crystal & functional & remark & result \\
\hline
a-Hf$_{0.48}$Sc$_{0.23}$Al$_{0.19}$La$_{0.1}$O$_{1.74}$ & r2SCAN with HSE06's shift & a learned potential made the glass & computed E$_{g}$ (Tauc) 5.50 eV; n (λ = 633 nm) 2.001 \\
a-Ga$_{0.5}$In$_{0.43}$Zn$_{0.07}$O$_{1.465}$ & r2SCAN+rVV10 & a learned potential made the glass & ρ 6.026 g/cm^3; Young's modulus 105 GPa; average cation coordination number 4.96; avg. bond length 2.018 angstrom; formation energy per atom (E$_{form}$) -1.88 eV atom⁻¹ \\
a-Zr$_{0.75}$Ba$_{0.25}$O$_{1.75}$ & r2SCAN meta-GGA & a learned potential made the glass & zero-frequency dielectric constant 20.8 \\
amorphous In54Ga17Zn17Sn12 oxide & r2SCAN with HSE06's shift & a learned potential made the glass & n (λ = 633 nm) 2.087 \\
a-Ge$_{27}$S$_{19}$Sb$_{26}$Se$_{28}$ & r2SCAN+rVV10 & a learned potential made the glass & ρ 4.731 g/cm^3; Young's modulus 27.1 GPa; average atomic coordination 2.83; avg. bond length 2.525 angstrom; formation energy per atom (E$_{form}$) -0.115 eV atom⁻¹ \\
amorphous Si44H39N17 at 1.639 g/cm³ & r2SCAN+rVV10 & a learned potential made the glass & Young's modulus 37.9 GPa; average atomic coordination 3.68; avg. bond length 2.080 angstrom; formation energy per atom (E$_{form}$) -0.201 eV atom⁻¹; P -0.87 GPa \\
a-Al$_{0.37}$Hf$_{0.36}$Si$_{0.27}$O$_{x}$N$_{y}$ (N/(N+O) = 0.3) & r2SCAN meta-GGA & a learned potential made the glass & zero-frequency dielectric constant 11.9 \\
a-Ge$_{8}$Sb$_{5}$Te$_{87}$ & r2SCAN+rVV10 & a learned potential made the glass & ρ 5.685 g/cm^3; Young's modulus 20.3 GPa; average atomic coordination 2.52; avg. bond length 2.831 angstrom; formation energy per atom (E$_{form}$) 0.0941 eV atom⁻¹ \\
a-La$_{0.35}$Zr$_{0.3}$Si$_{0.2}$Hf$_{0.15}$O$_{1.825}$ & r2SCAN meta-GGA & a learned potential made the glass & zero-frequency dielectric constant 19.7 \\
a-Si$_{0.8}$La$_{0.15}$Zr$_{0.05}$O$_{x}$N$_{y}$ (N/(N+O) = 0.35) & r2SCAN meta-GGA & a learned potential made the glass & zero-frequency dielectric constant 9.50 \\
a-Ta$_{0.77}$Ge$_{0.23}$O$_{2.385}$ & r2SCAN meta-GGA & a learned potential made the glass & zero-frequency dielectric constant 15.1 \\
a-Si$_{0.78}$Zr$_{0.22}$O$_{x}$N$_{y}$ (N/(N+O) = 0.29) & r2SCAN+rVV10 & a learned potential made the glass & ρ 3.240 g/cm^3; Young's modulus 123 GPa; average cation coordination number 4.37; avg. bond length 1.795 angstrom; formation energy per atom (E$_{form}$) -2.46 eV atom⁻¹ \\
a-Hf$_{0.74}$Y$_{0.15}$Ti$_{0.11}$O$_{1.925}$ & r2SCAN with HSE06's shift & a learned potential made the glass & computed E$_{g}$ (Tauc) 4.33 eV; n (λ = 633 nm) 2.110 \\
a-Zn$_{0.5}$In$_{0.31}$W$_{0.19}$O$_{1.535}$ & r2SCAN with HSE06's shift & a learned potential made the glass & computed E$_{g}$ (Tauc) 3.08 eV; n (λ = 633 nm) 2.046 \\
amorphous As43Ge22Te35 & r2SCAN meta-GGA & a learned potential made the glass & zero-frequency dielectric constant 21.4 \\
amorphous Si81Zr10B9 oxynitride with 16% N & r2SCAN meta-GGA & a learned potential made the glass & zero-frequency dielectric constant 5.34 \\
a-Hf$_{0.58}$Ti$_{0.25}$Si$_{0.1}$Ta$_{0.07}$O$_{2.035}$ & r2SCAN with HSE06's shift & a learned potential made the glass & computed E$_{g}$ (Tauc) 4.39 eV; n (λ = 633 nm) 2.128 \\
amorphous Hf49Ti23Zr16Sc12 oxide & r2SCAN+rVV10 & a learned potential made the glass & ρ 6.987 g/cm^3; Young's modulus 139 GPa; average cation coordination number 6.18; avg. bond length 2.073 angstrom; formation energy per atom (E$_{form}$) -3.62 eV atom⁻¹ \\
a-Ge$_{34}$Se$_{29}$Te$_{37}$ & r2SCAN+rVV10 & a learned potential made the glass & ρ 4.983 g/cm^3; Young's modulus 20.9 GPa; average atomic coordination 2.69; avg. bond length 2.542 angstrom; formation energy per atom (E$_{form}$) -0.0533 eV atom⁻¹ \\
a-Al$_{0.57}$Si$_{0.36}$Ca$_{0.07}$O$_{1.645}$ & r2SCAN+rVV10 & a learned potential made the glass & ρ 2.703 g/cm^3; Young's modulus 96.1 GPa; average cation coordination number 4.39; avg. bond length 1.805 angstrom; formation energy per atom (E$_{form}$) -3.11 eV atom⁻¹ \\
a-Si$_{0.67}$La$_{0.33}$O$_{x}$N$_{y}$ (N/(N+O) = 0.39) & r2SCAN meta-GGA & a learned potential made the glass & zero-frequency dielectric constant 13.4 \\
a-Si$_{0.74}$Sr$_{0.26}$O$_{x}$N$_{y}$ (N/(N+O) = 0.73) & r2SCAN+rVV10 & a learned potential made the glass & ρ 3.444 g/cm^3; Young's modulus 133 GPa; average cation coordination number 4.69; avg. bond length 2.075 angstrom; formation energy per atom (E$_{form}$) -1.70 eV atom⁻¹ \\
a-In$_{0.57}$Ga$_{0.33}$Zn$_{0.1}$O$_{1.45}$ & r2SCAN with HSE06's shift & a learned potential made the glass & n (λ = 633 nm) 2.053 \\
a-Ge$_{8}$Sb$_{40}$Te$_{52}$ & r2SCAN with HSE06's shift & a learned potential made the glass; this method failed a lab check: Tauc gap, between like materials & computed E$_{g}$ (Tauc) 0.605 eV \\